Crystal, Space group, System, Method, Result
Sc2IrPt3Sn4, P-4m2, -, r2SCAN, reflectance at a wavelength of 450 nm 50 %; reflectance at a wavelength of 550 nm 56 %; reflectance at a wavelength of 633 nm 57 %; reflectance at a wavelength of 650 nm 57 %
MgPd2In3, Cmcm, -, r2SCAN, interband ε2 at 3 eV 8.2; interband ε2 at 5 eV 5.6
NaZnPOS3, P1, -, r2SCAN, electron effective mass along a direction 13° from [01−1] 0.68 mₑ; electron effective mass along a direction 20° from [1−1−1] 1.0 mₑ; electron effective mass along a direction 9° from [101] 1.5 mₑ
LaNb2Fe9, R-3m, -, r2SCAN, magnetic polarization J 1.25 T; spin polarization at EF -4 %
Cs4RbH5, R-3m, -, r2SCAN+rVV10, average electron effective mass 0.50 mₑ
InGa8Al2, C2/m, -, r2SCAN, "bare conduction-electron plasma energy Ep 6.68 eV; minimum principal-axis bare plasma energy ħω_p,min 6.51 eV; first (lowest) plasmon energy 13.55 eV; −ε1/ε2 at 633 nm 0.84; solar-weighted absorptance of an optically thick sample 19 %; daylight transmittance of a 10 nm film 9 %"
CdF4, C2/m, -, r2SCAN+rVV10, in-plane electron effective mass 3.1 mₑ; electron effective mass for density of states calculations 5.2 mₑ; electron effective density of states (Nc) at 300 K 3e+20 per cm³; ΔE to next CB 1.75 eV; hole effective mass mh* 5.0 mₑ; intralayer hole effective mass 3.5 mₑ
Zr2CrNiIr2Al2, P-4m2, -, r2SCAN, density of states at the Fermi level 0.20 per eV per atom
BaHfSi2O7, C2, -, r2SCAN, electron effective mass for density of states calculations 2.5 mₑ; electron effective density of states (Nc) at 300 K 1e+20 per cm³; ΔE to next CB 0.18 eV; hole effective mass mh* 3.1 mₑ; hole DOS effective mass 6.8 mₑ; valence-band effective DOS at 300 K 4.4e+20 per cm³
KGa2Cl7, Pna21, -, r2SCAN+rVV10, Cl 3p-band center vs. VBM (occupied states) -1.25 eV
Ba2HfMoO6, I4/mmm, -, r2SCAN+U, average electron effective mass 0.67 mₑ
K2Ge(IO3)6, R-3, -, r2SCAN, formation energy relative to the convex hull 0.0 meV atom⁻¹; E_coh 3.10 eV per atom; theoretical density 4.86 g/cc; SOC-corrected formation energy -0.709 eV per atom
TiNiIrPt, Pmmm, -, r2SCAN, magnetization M 0.18 μB/atom
LaNiRhGaSn, P4/nmm, tin-119 Mössbauer spectra, r2SCAN, Sn isomer shift δ (vs. CaSnO3 or SnO2) 1.72 mm/s; Sn quadrupole splitting 0.36 mm/s; principal component of the electric field gradient at the tin site -4.30 ×10²¹ V/m²; η of the EFG at Sn 0.00
Ti2Ni2Sn, P42/mnm, -, r2SCAN, interband ε2 at 0.5 eV 50; interband ε2 at 0.75 eV 52; interband ε2 at 1 eV 45; interband ε2 at 1.25 eV 38; interband ε2 at 1.5 eV 38; interband ε2 at 2 eV 27
V3Cr2Ru3, Immm, -, r2SCAN, mean atoms-in-molecules (AIM) charge on V 1.00 e; mean atoms-in-molecules (AIM) charge on Cr 0.19 e; mean atoms-in-molecules (AIM) charge on Ru -1.13 e